Simulation summary

Calculations on the reaction Si(OSiH<sub>3</sub>)<sub>2</sub>(OH)-OSiH<sub>3</sub> + HF + HCl (aq, Si-O cleavage, SiO<sub>2</sub> cluster model) (3 further explicit waters, etchant at 1 mol/L, its parts already together, associative path) with r2SCAN-D4/SMD//B3LYP-D4 (remark: this method missed its lab check; the change with temperature is unreliable) yield a decadic logarithm of the Eyring–Polanyi rate per bond in s⁻¹ at 80 °C with the pre-formed etchant complex at 1 mol dm⁻³ of 2.1.
Calculations on N<sub>2</sub>O at the mono-H-terminated Si(111) surface, one H per topmost Si (coverage 0.87 per nm², intact) with r2SCAN+rVV10 (remark: at best metastable, as a reacted form is lower in r2SCAN+rVV10) yield a Bader net charge on the adsorbed molecule or its fragments of -0.02 e and a change in vacuum level on adsorption of -0.01 eV.
Calculations on the loss of one H atom from adsorbed CH<sub>3</sub>CHC to the Co(0001) surface, leaving CH<sub>2</sub>CHC* and H* with RPBE//rev-vdW-DF2 (remark: not checked against measurements) yield a reaction energy at infinite separation of the adsorbed species of 0.33 eV.
With scalar-relativistic ωB97M-V, we obtain for a pair of neutral Rb and Sn atoms in vacuum (lowest electronic state found, head-on collision, by centre-of-mass energy) (remark: not checked against measurements) an apsis of the collision at 1000 eV of 0.687 Å and an apsis of the collision at 3000 eV of 0.4824 Å.
Calculations on a short-circuited ZrB<sub>2</sub>(0001)/Hf<sub>0.5</sub>Zr<sub>0.5</sub>O<sub>2</sub>(001)/ZrB<sub>2</sub>(0001) capacitor with a polar Pca2_1 film and B-terminated electrodes (8 cation planes thick, ordered alloy, AlB2-type ZrB2 strained to fit the film, abrupt single-domain model, polarization counted from cubic fluorite) with LDA on r2SCAN+rVV10 geometries (remark: the same calculation in HSE06 missed its lab check) yield a Schottky barrier for electrons Φ<sub>Bn</sub> (P away from the contact) of 1.66 eV, an electron barrier height for polarization directed toward the interface of 2.01 eV, a hole barrier Φ<sub>h</sub> at the interface with negative bound polarization charge of 2.37 eV and a p-type SBH (polarization into the interface) of 2.03 eV.
With r2SCAN+rVV10, we obtain for Ti2 cluster adsorbed on clean TaC(100) (lowest flat-lying form) a closest Ti···Ti contact within the cluster of 2.48 Å, a nearest-neighbour distance to surface C of 1.99 Å, a net atomic charge summed over the cluster, Bader method of 1.25 e, a Hirshfeld-partitioned net spin moment on the supported cluster of 2.0 μB and an adhesion energy relative to the free cluster frozen in its supported geometry (positive = bound) of 6.55 eV.
With PBE0-D3(BJ) on r2SCAN+rVV10 geometries, we obtain for one H2O molecule in OSG network (SiCOH) of composition Si<sub>30</sub>C<sub>10</sub>O<sub>55</sub>H<sub>30</sub> with a third as many CH3 groups as silicon atoms (at one cell's bottleneck, centred 1.13 Å from the nearest atom of the undisturbed glass, closest contact H to O 1.84 Å) (remark: not checked against measurements; the glass is a bond-switching model) an activation energy of permeability (peak of the lowest-barrier path across the glass, gas-phase reference) of 0.14 eV and a migration energy E<sub>m</sub> (deepest site to the peak of the lowest-barrier path across the glass) of 0.57 eV.
Calculations on the gas-phase dissociation Se(SiMe3)2⁻ → Se(SiMe3) + SiMe3⁻ with ωB97M-V//ωB97X-D3(BJ) (remark: not checked against measurements; the ion is at best metastable) yield a ΔE<sub>diss</sub>(0 K) of 1.93 eV.
Calculations on the reaction SiH2Cl* → SiH2* + Cl* (decomposition of an adsorbed fragment; the group's Cl moves to a surface Si atom that is three or more bonds from its site, and its Si atom bonds to a surface Si atom that is two bonds from its site) at the two atoms of one dimer (Si-SiH2Cl and Si-Cl) on otherwise clean Si(001)-2×1, with one C atom in the nearest like top site that isn't bonded to the site (2.36 nm² cell) with RPBE//r2SCAN+rVV10 (remark: r2SCAN+rVV10 missed its lab check on barriers; a state with two lone dangling bonds may have a lower, spin-polarized form) yield an activation energy E<sub>a</sub> of 0.90 eV and a reverse barrier of 1.07 eV.
Calculations on a C atom (bonded to H and 2 C, and to Mo of the surface; one of 2 alike) of intact adsorbed Pt(MeCp)Me3 on adsorbate-free Mo (110) facet (coverage 0.89 per nm²) with PBEsol ΔSCF on r2SCAN+rVV10 geometries (remark: not checked against measurements; partly dissociated, with a bond stretched by over 18%) yield a core-level C 1s binding-energy shift (relative to C bonded to H, 2 C and Pt in gaseous Pt(MeCp)Me3, 1.42, 1.43 and 2.33 Å from its heavy neighbours, after adding the adsorbate-free surface's work function) of -1.70 eV.
With harmonic transition-state theory on optB88-vdW//rev-vdW-DF2, we obtain for *Si<sub>2</sub>H<sub>6</sub> → *SiH<sub>3</sub>SiH<sub>2</sub> + *H on the Co/Si-terminated CoSi<sub>2</sub>(110) facet (remark: the same calculation in rev-vdW-DF2 missed its lab check on barriers; a bond is so stretched that an adsorbate may be little more than its pieces; it probably has a faster way to split; no saddle was found on the path; a reactant or product has no intact minimum; further bonds break past the saddle) a log10 of the reverse rate constant in s⁻¹ at 300 °C, per site at unit coverages of 2.4.
Calculations on a short-circuited HfN(111)/ZrO<sub>2</sub>(001)/HfN(111) capacitor with a polar Pca2_1 film and Hf-terminated electrodes (8 cation planes thick, rock-salt HfN strained to fit the film, abrupt single-domain model, polarization counted from cubic fluorite) with TASK on r2SCAN+rVV10 geometries (remark: the same calculation in HSE06 missed its lab check; a band edge is near the Fermi level in r2SCAN+rVV10, so carriers may spill into the film) yield a Schottky barrier for electrons Φ<sub>Bn</sub> (P away from the contact) of 1.06 eV, an electron barrier height for polarization directed toward the interface of 0.06 eV, a hole barrier Φ<sub>h</sub> at the interface with negative bound polarization charge of 4.07 eV and a p-type SBH (polarization into the interface) of 5.08 eV.
Calculations on an O atom (neighbours Ga at 1.85 Å (which has 4 O), Zn at 1.97 Å (4 O), Zn at 2.05 Å (4 O), Zn at 2.24 Å (4 O); H at 1.86 Å; 1.87 Å from the defect) at interstitial H (charge 0; as H on metal; nearest metals Zn at 1.8 Å, Zn at 2.3 Å, Zn at 2.3 Å, Ga at 2.3 Å and Ga at 2.5 Å) in amorphous In-Ga-Zn oxide (In:Ga:Zn = 4:1:1) with HSE06 on r2SCAN geometries (remark: a learned potential made the glass; the structure isn't a minimum in HSE06; this form is never the stable one in HSE06) yield an atomic s spin population ρ<sub>s</sub> in the PAW sphere of 0.009 electrons and an α minus β p-electron population in the atom's PAW sphere of 0.166 electrons.
With transition-state theory on rev-vdW-DF2//r2SCAN+rVV10, we obtain for the reaction RuO4 → RuO3* + O* at a full inhibitor layer of 2,2,6,6-tetramethyl-3,5-heptanedione (enol) (bound by Hthd → C11H19O2* + ½ H2; 1.3 per nm²) on bare (111) face of copper (1.48 nm² cell, gas at 10 Pa) (remark: not checked against measurements; from a constrained structure, not a true saddle; the inhibitors move aside, over an unknown barrier; with estimated vibrations) an Arrhenius activation energy at 250 °C, relative to the adsorbed state of 0.61 eV, a base-10 logarithm of the unimolecular rate constant from the adsorbed state in s⁻¹ at 250 °C of 7.3, a lg(k<sub>rev</sub>/s⁻¹), T = 250 °C of 12.5 and a log10 of forward reaction events per site per second at 250 °C, disregarding the reverse reaction of 4.3.
With DD-PBE0, we obtain for O interstitial in an amorphous Ga-Zn mixed oxide (Ga:Zn = 1:2 by moles of metal) (at a site where it rests at charge 0 as a peroxide ion, with O bonded to Zn at 1.97 Å, Ga at 2.21 Å, Zn at 2.24 Å, and O bonded to Zn at 1.93 Å, Zn at 2.00 Å, Fermi level at the conduction band minimum, against ½O2) (remark: a learned potential made the glass; not checked against measurements, and a related check on crystals missed; one site in one model; includes a lasting rearrangement of the glass) a defect formation energy, q = -2 of -2.32 eV.
Calculations on the reaction Hf* + 4 F* + 4 Hacac(g) → Hf vacancy + Hf(acac)4(g) + 4 HF(g) at a top Hf atom (originally bonded to 5 F and 1 O) on amorphous HfO2 with 6.7 F per nm² (1.19 nm² cell) with ωB97M-V//r2SCAN+rVV10 (remark: r2SCAN+rVV10 missed its lab check on which materials etch; one patch of a glass that a learned potential made; the surface is metastable, as it has a lower form) yield an overall reaction energy per atom removed of 4.05 eV.